C14H20ClIrN2S (space group P-1, no. 2) by r2SCAN+rVV10 -> minimum nitrogen–hydrogen bond distance d_min 1.04 Å, minimum hydrogen–carbon bond distance d_min 1.08 Å, minimum nitrogen–carbon bond distance d_min 1.33 Å, minimum carbon–sulfur bond distance d_min 1.72 Å, minimum hydrogen–chlorine bond distance d_min 2.00 Å, minimum iridium–carbon bond distance d_min 2.11 Å
K2In2Sb2O (space group C2/m, no. 12) by r2SCAN+rVV10 -> convex hull distance ΔE_hull 52 meV atom⁻¹, E_coh per atom 3.06 eV per atom, ρ 4.70 g/cm3, SOC-corrected formation energy -0.837 eV per atom
LaY3Ga4 (space group P4/mmm) by r2SCAN -> principal EFG component V_zz at the La site -1.88 ×10²¹ V/m², La quadrupolar asymmetry parameter η_Q 0.00, size of the La NMR quadrupolar coupling C_Q 9.38 MHz, highest-frequency La NQR line 2.01 MHz, principal EFG component V_zz at the Ga site -0.43 ×10²¹ V/m², Ga quadrupolar asymmetry parameter η_Q 0.65
C12H36Cl3CrO6S6 (space group R-3) by HSE06 -> calculated band gap E_g 4.78 eV
CaTaF7 (space group P21/m) by r2SCAN -> average electron effective mass 14.00 m0
Fr2TlCuF6 (space group Fm-3m, no. 225) by r2SCAN -> minimum copper–fluorine bond distance d_min 1.92 Å, minimum thallium–fluorine bond distance d_min 2.65 Å, minimum francium–fluorine bond distance d_min 3.25 Å
Co5PdS8 (space group F-43m, no. 216) by r2SCAN -> real dielectric function ε_1(633 nm) 6.2, optical dielectric constant (imaginary part, 633 nm) 15
SrPt2SbAs (space group P4/nmm, no. 129) by r2SCAN -> ε_2 at 3 eV excluding the intraband (Drude) term 7.6, ε_2 at 5 eV excluding the intraband (Drude) term 7.8
CsDyGeI6 (space group P312, no. 149) by r2SCAN+rVV10 shifted to the HSE06 gap (remark: 4f levels left out) -> absorption threshold for vertical transitions at α = 1 μm⁻¹ 3.82 eV, calculated excess of the optical onset over the energy gap 0.01 eV, absorption threshold for vertical transitions at α = 10 μm⁻¹ 3.83 eV, α at 589 nm (direct transitions only) 0.00 per μm, limiting efficiency of a 0.5-micrometre-thick solar cell based on the direct absorption spectrum 0.2 %
C18H15FN2O2 (space group P-1, no. 2) by r2SCAN+rVV10 -> calculated E_g (direct) 3.16 eV
KYGe2O6 (space group C2/c, no. 15) by r2SCAN -> convex hull distance ΔE_hull 0.0 meV atom⁻¹, E_coh per atom 5.42 eV per atom, ρ 4.26 g/cm3
Li3VO4·6H2O (space group R3, no. 146) by HSE06 -> calculated E_g (direct) 5.81 eV, calculated E_g^SOC 5.78 eV